Calculated properties

transition-state theory on HSE06-D3(BJ)//r²SCAN+rVV10 with a CCSD(T) cluster correction gives the etch step (*Ge)2(*GeBr)GeBr + H2O(g) → (*Ge)2(*GeBr)Ge(OH) + HBr(g) (H2O replacing Br) on Ge(100)-(2×1), with one Br on each dimer atom (1.28 nm² cell) (remark: r2SCAN+rVV10 missed its lab check on barriers) a common logarithm of the rate in s⁻¹ per empty site for crossing the barrier from the gas at 1 Torr and 25 °C of -11.8, a common logarithm of the rate in s⁻¹ per empty site for crossing the barrier from the gas at 1 Torr and 250 °C of -5.9, a common logarithm of the rate in s⁻¹ per empty site for crossing the barrier from the gas at 1 Torr and 600 °C of -2.7, a log10 of the rate constant in s⁻¹ for reaction from the adsorbed state at 25 °C of -7.8, a log10 of the rate constant in s⁻¹ for reaction from the adsorbed state at 250 °C of 0.7 and a log10 of the rate constant in s⁻¹ for reaction from the adsorbed state at 600 °C of 5.2. transition-state theory on HSE06-D3(BJ)//r²SCAN+rVV10 with a CCSD(T) cluster correction predicts that the reaction (O)2Sn(NMe2)2* + H2O → (O)2Sn(NMe2)(OH)* + HNMe2 (co-reactant's ligand exchange; following O-H* + Sn(NMe2)4 → O-Sn(NMe2)3* + HNMe2 and then O-H* + O-Sn(NMe2)3* → (O)2Sn(NMe2)2* + HNMe2; the grafted Sn is bonded to two O of the surface) on OH-functionalized amorphous SiO₂ (4.1 groups/nm²) (simulation box cross-sectional area: 1.45 nm2) (remark: r2SCAN+rVV10 missed its lab check on barriers; one patch of a glass that a learned potential made; the products lie above the transition state) has a log_10 r for barrier crossing from the gas phase (r in s⁻¹ per unoccupied site, p = 1 Torr, T = 100 °C) of 2.4, a log_10 r for barrier crossing from the gas phase (r in s⁻¹ per unoccupied site, p = 1 Torr, T = 200 °C) of 2.2, a log_10 r for barrier crossing from the gas phase (r in s⁻¹ per unoccupied site, p = 1 Torr, T = 300 °C) of 2.1, a log_10 r for barrier crossing from the gas phase (r in s⁻¹ per unoccupied site, p = 1 Torr, T = 400 °C) of 2.1, a log10 of the rate constant (s⁻¹) for reaction from the adsorbed state at 100 °C of 5.6 and a log10 of the rate constant (s⁻¹) for reaction from the adsorbed state at 200 °C of 7.1. transition-state theory on ωB97M-V//r²SCAN+rVV10 predicts that the reaction AsH3(g) → AsH2* + H* (dissociative adsorption; AsH2 goes to the Ga atom and H to the As atom) at two bonded surface atoms (bare Ga and bare As) on clean GaAs(110) under +3.0% biaxial strain (slab model with a 1.44 nm² lateral cell) (remark: r2SCAN+rVV10 missed its lab check on barriers) has a lg(r/s⁻¹) per free surface site, gas → TS, 1 Torr, 400 °C of -3.3, a lg(r/s⁻¹) per free surface site, gas → TS, 1 Torr, 550 °C of -2.2, a lg(r/s⁻¹) per free surface site, gas → TS, 1 Torr, 700 °C of -1.4, a log10 of the rate constant in s⁻¹ from the adsorbed state at 400 °C of 2.2, a log10 of the rate constant in s⁻¹ from the adsorbed state at 550 °C of 4.1 and a log10 of the rate constant in s⁻¹ from the adsorbed state at 700 °C of 5.4. transition-state theory on rev-vdW-DF2//r²SCAN+rVV10 predicts that the etch step (*Si)GeBr3 + HBr(g) → *SiH + GeBr4(g) (HBr breaking the last Ge-Si back bond) on Si(111) with a single hydrogen atom chemisorbed on each first-layer silicon atom (simulation box with 1.15 nm² in-plane area) (remark: r2SCAN+rVV10 missed its lab check on barriers) has a common logarithm of the rate in s⁻¹ per empty site for crossing the barrier from the gas at 1 Torr and 25 °C of -23.3, a common logarithm of the rate in s⁻¹ per empty site for crossing the barrier from the gas at 1 Torr and 250 °C of -12.0, a common logarithm of the rate in s⁻¹ per empty site for crossing the barrier from the gas at 1 Torr and 600 °C of -5.9, a log10 of the rate constant in s⁻¹ for reaction from the adsorbed state at 25 °C of -17.7, a log10 of the rate constant in s⁻¹ for reaction from the adsorbed state at 250 °C of -4.9 and a log10 of the rate constant in s⁻¹ for reaction from the adsorbed state at 600 °C of 1.9. transition-state theory on HSE06-D3(BJ)//r²SCAN+rVV10 predicts that the ligand transfer Cl* + CF3COOH → CF3COO* + HCl, which hands CF3COO to a top Hf atom (originally bonded to 4 O and 3 Cl) on chlorinated monoclinic HfO2(-111), with 9.2 Cl per nm² (1.31 nm² cell) (remark: r2SCAN+rVV10 missed its lab check on barriers; a lower path may exist; includes the strain of a crowded layer) has a log10 of the pseudo-first-order rate constant in s⁻¹ per free site, from the gas at 1 Torr and 150 °C of -11.5, a log10 of the pseudo-first-order rate constant in s⁻¹ per free site, from the gas at 1 Torr and 250 °C of -9.3, a log10 of the pseudo-first-order rate constant in s⁻¹ per free site, from the gas at 1 Torr and 350 °C of -7.8, a log10 of the rate constant (s⁻¹) from the adsorbed state at 150 °C of -5.4, a log10 of the rate constant (s⁻¹) from the adsorbed state at 250 °C of -2.1 and a log10 of the rate constant (s⁻¹) from the adsorbed state at 350 °C of 0.1. transition-state theory on RPBE//r²SCAN+rVV10 gives the etch step *NH + HF(g) → F (on 1 Ga) + *NH-H (HF splitting its H-F bond) on GaN(10-10), with one OH on each top Ga and one H on each top N (0.99 nm² cell) (remark: not checked against measurements) a common logarithm of the rate in s⁻¹ per empty site for crossing the barrier from the gas at 1 Torr and 250 °C of -12.7, a common logarithm of the rate in s⁻¹ per empty site for crossing the barrier from the gas at 1 Torr and 600 °C of -6.6, a log10 of the rate constant in s⁻¹ for reaction from the adsorbed state at 25 °C of -20.4, a log10 of the rate constant in s⁻¹ for reaction from the adsorbed state at 250 °C of -6.2 and a log10 of the rate constant in s⁻¹ for reaction from the adsorbed state at 600 °C of 1.3. transition-state theory on RPBE//r²SCAN+rVV10 gives the etch step (*N)2SiCl2 + HF(g) → (*N)SiCl2F + *NH (HF breaking the Si-N back bond; once the site has reacted with 1 HCl; the site also has a dative bond to *NH2) on Cl/NH-terminated β-Si₃N₄(0001) (6.0 Cl/nm², 6.0 NH/nm²) (simulation box with 1.50 nm² in-plane area) (remark: r2SCAN+rVV10 missed its lab check on barriers; a barrierless path may exist; includes the relief of any strain from the step before) a common logarithm of the rate in s⁻¹ per empty site for crossing the barrier from the gas at 1 Torr and 25 °C of -16.6, a common logarithm of the rate in s⁻¹ per empty site for crossing the barrier from the gas at 1 Torr and 250 °C of -8.6 and a common logarithm of the rate in s⁻¹ per empty site for crossing the barrier from the gas at 1 Torr and 600 °C of -4.3. transition-state theory on r²SCAN+rVV10 predicts that the reaction H(g) + NH2* → NH* + H2(g) (abstraction by a radical) at a surface Si atom on otherwise H-terminated 3C-SiC(001)-(2×1) surface (H* on an Si next to the site, 1.52 nm² cell) (remark: this method missed its lab check on barriers) has a lg(r/s⁻¹) per free surface site, gas → TS, 1 Torr, 1100 °C of 4.2, a lg(r/s⁻¹) per free surface site, gas → TS, 1 Torr, 1350 °C of 4.3 and a lg(r/s⁻¹) per free surface site, gas → TS, 1 Torr, 1600 °C of 4.4. transition-state theory on HSE06-D3(BJ)//r²SCAN+rVV10 predicts that the ligand transfer F* + HCOOH → HCOO* + HF, which hands HCOO to a top Hf atom (originally bonded to 6 F) on amorphous-phase HfF₄ (periodic surface cell, 1.39 nm² in area) (remark: r2SCAN+rVV10 missed its lab check on barriers; a lower path may exist; one site of one small amorphous model) has a log10 of the pseudo-first-order rate constant in s⁻¹ per free site, from the gas at 1 Torr and 350 °C of -2.9, a log10 of the rate constant (s⁻¹) from the adsorbed state at 150 °C of -8.9, a log10 of the rate constant (s⁻¹) from the adsorbed state at 250 °C of -4.7 and a log10 of the rate constant (s⁻¹) from the adsorbed state at 350 °C of -1.8. transition-state theory on RPBE//r²SCAN+rVV10 gives the etch step Cl2(g) → Cl (held as an anion, near the surface but with no covalent bond to it) + Cl (on the site's neighbour Ge and the site's own Si), with the surface's Ge-Si (the named bond) parted (the first reaction of Cl2 near the Si-Ge dimer bond of (*Ge)2(*GeCl)SiCl) on (100) surface of Si₀.₅Ge₀.₅ in the 2×1 reconstruction with one Cl at each end of every dimer (near the site: one Ge that starts bonded to Cl at 2.16, Si at 2.40, Si at 2.41 and Si at 2.46 Å, 1.22 nm² cell) (remark: r2SCAN+rVV10 missed its lab check on barriers; another bond may react more easily; one random arrangement of the alloy) a common logarithm of the rate in s⁻¹ per empty site for crossing the barrier from the gas at 1 Torr and 25 °C of -17.8, a common logarithm of the rate in s⁻¹ per empty site for crossing the barrier from the gas at 1 Torr and 250 °C of -9.1 and a common logarithm of the rate in s⁻¹ per empty site for crossing the barrier from the gas at 1 Torr and 600 °C of -4.3. transition-state theory on ωB97M-V//r²SCAN+rVV10 gives the etch step (*C)2(*CH)CH + H(g) → (*C)(*CH)CH2 + *C• (H• breaking the C-C back bond) on diamond(100)-(2×1), with one H on each dimer atom (1.01 nm² cell) (remark: r2SCAN+rVV10 missed its lab check on barriers; semilocal DFT tends to lower or remove radicals' barriers) a log10 of the pseudo-first-order rate constant in s⁻¹ per free site, from the gas at 1 Torr and 25 °C of -27.5, a log10 of the pseudo-first-order rate constant in s⁻¹ per free site, from the gas at 1 Torr and 250 °C of -13.6 and a log10 of the pseudo-first-order rate constant in s⁻¹ per free site, from the gas at 1 Torr and 600 °C of -6.2. transition-state theory on HSE06-D3(BJ)//r²SCAN+rVV10 predicts that the reaction PH3(g) → PH2* + H* (dissociative adsorption; PH2 goes to the In atom and H to the As atom) at a threefold atom at the trench's edge and the dimer atom that it bears (bare In and bare As) on clean InAs(001)-β2(2×4) (slab model with a 2.96 nm² lateral cell) (remark: r2SCAN+rVV10 missed its lab check on barriers) has a lg(r/s⁻¹) per free surface site, gas → TS, 1 Torr, 400 °C of -0.8, a lg(r/s⁻¹) per free surface site, gas → TS, 1 Torr, 550 °C of -0.1, a lg(r/s⁻¹) per free surface site, gas → TS, 1 Torr, 700 °C of 0.4, a log10 of the rate constant in s⁻¹ from the adsorbed state at 400 °C of 3.3, a log10 of the rate constant in s⁻¹ from the adsorbed state at 550 °C of 4.9 and a log10 of the rate constant in s⁻¹ from the adsorbed state at 700 °C of 6.0. transition-state theory on RPBE//r²SCAN+rVV10 predicts that the reaction Zn(C2H5)2(g) + H* → ZnC2H5* + C2H6(g) (exchange with a surface group; the molecule's C atom bonds to the surface group's H atom, and the rest of the molecule stays on the surface) at a surface N adatom on H-passivated InN(0001) (2×2) surface with N adatoms (slab model with a 1.30 nm² lateral cell) (remark: not checked against measurements; a barrierless path may exist; a higher saddle may lie on the way) has a lg(r/s⁻¹) per free surface site, gas → TS, 1 Torr, 400 °C of -10.4, a lg(r/s⁻¹) per free surface site, gas → TS, 1 Torr, 550 °C of -8.4, a lg(r/s⁻¹) per free surface site, gas → TS, 1 Torr, 700 °C of -7.0, a log10 k_int (k_int in s⁻¹, from an intermediate) at 400 °C of 2.2, a log10 k_int (k_int in s⁻¹, from an intermediate) at 550 °C of 4.2 and a log10 k_int (k_int in s⁻¹, from an intermediate) at 700 °C of 5.6. transition-state theory on rev-vdW-DF2//r²SCAN+rVV10 gives the ligand transfer F* + SiCl(CH3)3 → Cl* + SiF(CH3)3, which hands Cl to a top Zr atom (originally bonded to 5 F and 3 O) on F-terminated m-ZrO₂(1̄11) (18.0 F nm⁻²) (periodic surface cell, 1.33 nm² in area) (remark: r2SCAN+rVV10 missed its lab check on barriers; a lower path may exist; the products lie above the transition state; the starting site has a lower form; the surface is metastable, as it has a lower form) a log10 of the pseudo-first-order rate constant in s⁻¹ per free site, from the gas at 1 Torr and 150 °C of -7.8, a log10 of the pseudo-first-order rate constant in s⁻¹ per free site, from the gas at 1 Torr and 250 °C of -6.3, a log10 of the pseudo-first-order rate constant in s⁻¹ per free site, from the gas at 1 Torr and 350 °C of -5.3, a log10 of the rate constant (s⁻¹) from the adsorbed state at 150 °C of -1.2, a log10 of the rate constant (s⁻¹) from the adsorbed state at 250 °C of 1.2 and a log10 of the rate constant (s⁻¹) from the adsorbed state at 350 °C of 2.8. transition-state theory on HSE06-D3(BJ)//r²SCAN+rVV10 gives the reaction O-In(NMe2)2* + H2O → O-In(NMe2)(OH)* + HNMe2 (co-reactant's ligand exchange; following O-H* + In(NMe2)3 → O-In(NMe2)2* + HNMe2; the grafted In is bonded to one O and one OH of the surface) on hydroxylated rutile SnO₂(110) with 4.7 terminal and 4.7 bridging OH groups per nm² (slab model with a 1.29 nm² lateral cell) (remark: r2SCAN+rVV10 missed its lab check on barriers; sensitive to the slab's thickness; the products lie above the transition state; the starting fragment isn't quite the equation's) a lg(r/s⁻¹) per free surface site, gas → TS, 1 Torr, 400 °C of 4.7, a log10 of the rate constant in s⁻¹ from the adsorbed state at 100 °C of 7.1, a log10 of the rate constant in s⁻¹ from the adsorbed state at 200 °C of 8.4, a log10 of the rate constant in s⁻¹ from the adsorbed state at 300 °C of 9.2 and a log10 of the rate constant in s⁻¹ from the adsorbed state at 400 °C of 9.8. transition-state theory on RPBE//r²SCAN+rVV10 predicts that the etch step CF4(g) → CF3 (on 1 Al and 1 O) + F (on 1 Al) (CF4 breaking its C-F bond) on unpassivated surface of amorphous Al₂O₃ (simulation box with 1.11 nm² in-plane area) (remark: not checked against measurements; one patch of a glass that a learned potential made) has a common logarithm of the rate in s⁻¹ per empty site for crossing the barrier from the gas at 1 Torr and 25 °C of -25.1, a common logarithm of the rate in s⁻¹ per empty site for crossing the barrier from the gas at 1 Torr and 250 °C of -13.4 and a common logarithm of the rate in s⁻¹ per empty site for crossing the barrier from the gas at 1 Torr and 600 °C of -7.0. transition-state theory on RPBE//r²SCAN+rVV10 predicts that the ligand transfer F* + Zn(CH3)2 → CH3* + ZnF(CH3), which hands CH3 to the added Al atom (originally bonded to 5 F) on α-AlF3(01-12) with one added AlF3 unit (1.92 nm² cell) (remark: r2SCAN+rVV10 missed its lab check on barriers) has a log10 of the pseudo-first-order rate constant in s⁻¹ per free site, from the gas at 1 Torr and 150 °C of -10.0, a log10 of the pseudo-first-order rate constant in s⁻¹ per free site, from the gas at 1 Torr and 250 °C of -7.8 and a log10 of the pseudo-first-order rate constant in s⁻¹ per free site, from the gas at 1 Torr and 350 °C of -6.2. transition-state theory on RPBE//r²SCAN+rVV10 gives the reaction GaCH3(g) + H* → GaH(CH3)* (insertion in a surface bond) at a surface N atom on hydrogen-terminated AlN(0001̄) surface (0.75 ML H coverage, 1.00 nm² surface cell) (remark: not checked against measurements) a lg(r/s⁻¹) per free surface site, gas → TS, 1 Torr, 1100 °C of 0.2, a lg(r/s⁻¹) per free surface site, gas → TS, 1 Torr, 1350 °C of 0.7, a lg(r/s⁻¹) per free surface site, gas → TS, 1 Torr, 1600 °C of 1.0 and a log10 of the rate constant in s⁻¹ from the adsorbed state at 1100 °C of 9.7. transition-state theory on ωB97M-V//r²SCAN+rVV10 predicts that the reaction NH3(g) + CH3* → NH2* + CH4(g) (exchange with a surface group; the molecule's H atom bonds to the surface group's C atom, and the rest of the molecule stays on the surface) at a surface Ga atom on GaN(101̄0), otherwise clean, with a single Al in the closest top site of the same kind not bonded to the site (H* on an N next to the site, 1.32 nm² cell) (remark: not checked against measurements) has a lg(r/s⁻¹) per free surface site, gas → TS, 1 Torr, 700 °C of 3.4, a lg(r/s⁻¹) per free surface site, gas → TS, 1 Torr, 900 °C of 3.2, a lg(r/s⁻¹) per free surface site, gas → TS, 1 Torr, 1100 °C of 3.1, a log10 of the rate constant in s⁻¹ from the adsorbed state at 700 °C of 5.1, a log10 of the rate constant in s⁻¹ from the adsorbed state at 900 °C of 6.5 and a log10 of the rate constant in s⁻¹ from the adsorbed state at 1100 °C of 7.6. transition-state theory on RPBE//r²SCAN+rVV10 predicts that the reaction O-H* + SiH2Cl2 → O-SiH2Cl* + HCl (first ligand exchange) on hydroxylated w-ZnO(101̄0) (3.0 terminal OH, 3.0 bridging OH and 3.0 H₂O per nm²) (slab model with a 1.34 nm² lateral cell) (remark: r2SCAN+rVV10 missed its lab check on barriers; a higher saddle may lie on the way; this method's largest rise lies between other states) has a lg(r/s⁻¹) per free surface site, gas → TS, 1 Torr, 100 °C of -5.4, a lg(r/s⁻¹) per free surface site, gas → TS, 1 Torr, 200 °C of -4.0, a lg(r/s⁻¹) per free surface site, gas → TS, 1 Torr, 300 °C of -3.1 and a lg(r/s⁻¹) per free surface site, gas → TS, 1 Torr, 400 °C of -2.4. transition-state theory on r²SCAN+rVV10 predicts that the reaction PH3(g) → PH2* + H* (dissociative adsorption; PH2 goes to the Ga atom and H to the P atom) at two bonded surface atoms (bare Ga and bare P) on clean GaAs(110) (1.35 nm² cell) (remark: this method missed its lab check on barriers) has a lg(r/s⁻¹) per free surface site, gas → TS, 1 Torr, 400 °C of -0.3, a lg(r/s⁻¹) per free surface site, gas → TS, 1 Torr, 550 °C of 0.2, a lg(r/s⁻¹) per free surface site, gas → TS, 1 Torr, 700 °C of 0.6, a log10 of the rate constant in s⁻¹ from the adsorbed state at 400 °C of 4.0, a log10 of the rate constant in s⁻¹ from the adsorbed state at 550 °C of 5.5 and a log10 of the rate constant in s⁻¹ from the adsorbed state at 700 °C of 6.6. transition-state theory on rev-vdW-DF2//r²SCAN+rVV10 predicts that the reaction H2O → OH* + H* (dissociative adsorption) on clean Pt(111) (slab model with a 1.07 nm² lateral cell) (remark: r2SCAN+rVV10 missed its lab check on barriers; its electronic state is in doubt) has a lg(r/s⁻¹) per free surface site, gas → TS, 1 Torr, 100 °C of -3.7, a lg(r/s⁻¹) per free surface site, gas → TS, 1 Torr, 200 °C of -2.4, a lg(r/s⁻¹) per free surface site, gas → TS, 1 Torr, 300 °C of -1.6, a lg(r/s⁻¹) per free surface site, gas → TS, 1 Torr, 400 °C of -0.9, a log10 of the rate constant in s⁻¹ from the adsorbed state at 100 °C of 1.5 and a log10 of the rate constant in s⁻¹ from the adsorbed state at 200 °C of 3.6.